We ran DFT (LDA) on orthorhombic TiNbWN3 in Imm2, no. 44 and found that its electronic density of states near the Fermi level (within about 0.2 eV) is 0.499 states/eV per atom.